Calculated properties

NiCuAu2 (Cmmm) was studied in r2SCAN, where its worst-axis resistivity scaling figure of merit ρ$_{0}$ × λ equals 23.0 ×10⁻¹⁶ Ω m².

RhCu (Pmmn) was studied in r2SCAN, where its worst-axis resistivity scaling figure of merit ρ$_{0}$ × λ equals 10.6 ×10⁻¹⁶ Ω m².

Within r2SCAN, Y$_{2}$TiIr$_{3}$Si$_{4}$ (P$\bar{4}$m2) is found to have a worst-axis resistivity scaling figure of merit ρ$_{0}$ × λ of 24.7 ×10⁻¹⁶ Ω m².

Ta$_{2}$Co$_{3}$P (P6$_{3}$/mmc) was studied in r2SCAN, where its worst-axis resistivity scaling figure of merit ρ$_{0}$ × λ equals 19.9 ×10⁻¹⁶ Ω m² and its degree of spin polarization of the current equals 2 %.

Within r2SCAN, Y$_{3}$Zn$_{2}$In$_{4}$ (C2/m) is found to have a worst-axis resistivity scaling figure of merit ρ$_{0}$ × λ of 22.0 ×10⁻¹⁶ Ω m².

Within r²SCAN+rVV10, Ba$_{2}$Pt$_{4}$BiSb$_{3}$ (P$\bar{4}$m2) is found to have a worst-axis resistivity scaling figure of merit ρ$_{0}$ × λ of 61.4 ×10⁻¹⁶ Ω m².

Within r2SCAN, Nb$_{4}$W$_{3}$Mo$_{4}$ (C2/m) is found to have a worst-axis resistivity scaling figure of merit ρ$_{0}$ × λ of 9.90 ×10⁻¹⁶ Ω m².

Within r²SCAN+rVV10, TlCu3Te3 (R-3) is found to have a worst-axis resistivity scaling figure of merit ρ$_{0}$ × λ of 44.8 ×10⁻¹⁶ Ω m².

Within r2SCAN, Mg$_{3}$Sc$_{4}$S$_{8}$ (C2/m) is found to have a worst-axis resistivity scaling figure of merit ρ$_{0}$ × λ of 28.9 ×10⁻¹⁶ Ω m².

CaZnGa (P6$_{3}$/mmc) was studied in r2SCAN, where its worst-axis resistivity scaling figure of merit ρ$_{0}$ × λ equals 18.6 ×10⁻¹⁶ Ω m².

BaPd$_{3}$Ag$_{9}$ (C2/m) was studied in r2SCAN, where its worst-axis resistivity scaling figure of merit ρ$_{0}$ × λ equals 18.7 ×10⁻¹⁶ Ω m².

Within r2SCAN, Ca$_{2}$Rh$_{3}$Ir (P6$_{3}$/mmc) is found to have a worst-axis resistivity scaling figure of merit ρ$_{0}$ × λ of 14.6 ×10⁻¹⁶ Ω m².